DFT results

C on Si's site with added H near the interface of nitrided SiO2 on the polar faces of 4H-SiC (3.2 Å into the 4H-SiC from interface 1, the Si face, (0001), of 4H-SiC against nitrided SiO2) was studied in HSE06 (remark: one site in one model; not checked against measurements), where its binding energy (positive if bound) relative to a free H atom (charge -1 before and after) equals 3.50 eV and its binding energy (positive if bound) relative to a free H atom (Fermi level at the CBM of 4H-SiC) equals 3.50 eV.
Within HISS, O vacancy with added H near the amorphous HfO2/amorphous Al2O3 interface (0.9 Å into the amorphous Al2O3 from interface 1) (remark: one site in one model; a lower structure may be missing; the passivant doesn't stay bonded at the defect; includes a wider rearrangement of the stack; its depth differs with its charge; not checked against measurements) is found to have a binding energy (positive if bound) relative to a free H atom (charge +2 before and after) of 1.00 eV.
Within HSE06, an O vacancy with added H near the interface of monoclinic HfO2(001) on amorphous SiO2 (5.9 Å into the monoclinic HfO2 from interface 1) (remark: one site in one model; includes a wider rearrangement of the stack; its depth differs with its charge; not checked against measurements) is found to have a binding energy (positive if bound) relative to a free H atom (charge -1 before and after) of 2.91 eV and a binding energy (positive if bound) relative to a free H atom (Fermi level at the CBM of monoclinic HfO2) of 2.79 eV.
Within HSE06, substitutional C on the Si site with added H near the HfO2/Si(001) interface (3.2 Å into the Si from interface 1, the upper (001) face of Si against HfO2) (remark: one site in one model; the passivant doesn't stay bonded at the defect; its depth differs with its charge; not checked against measurements) is found to have a binding energy (positive if bound) relative to a free H atom (Fermi level at the VBM of Si) of 3.41 eV and a binding energy (positive if bound) relative to a free H atom (Fermi level at mid-gap of Si) of 2.84 eV.
C_O with added H near the a-HfO2/a-InGaZnO4 interface (0.9 Å into the amorphous InGaZnO4 from interface 1) was studied in HSE06 (remark: one site in one model; includes a wider rearrangement of the stack; an unsure charge correction; not checked against measurements), where its binding energy (positive if bound) relative to a free H atom (charge +4 before and after) equals 1.48 eV, its binding energy (positive if bound) relative to a free H atom (charge +3 before and after) equals 3.47 eV and its binding energy (positive if bound) relative to a free H atom (Fermi level at the CBM of amorphous InGaZnO4) equals 2.22 eV.
F on N's site with added H near the interface of Al2O3 on GaN(0001) (6.2 Å into the GaN from interface 1, the Ga face, (0001), of GaN against Al2O3) was studied in r2SCAN (remark: one site in one model; not checked against measurements), where its binding energy (positive if bound) relative to a free H atom (charge +1 before and after) equals 2.70 eV, its binding energy (positive if bound) relative to a free H atom (Fermi level at the VBM of GaN) equals 1.92 eV, its binding energy (positive if bound) relative to a free H atom (Fermi level at mid-gap of GaN) equals 1.64 eV and its binding energy (positive if bound) relative to a free H atom (Fermi level at the CBM of GaN) equals 2.16 eV.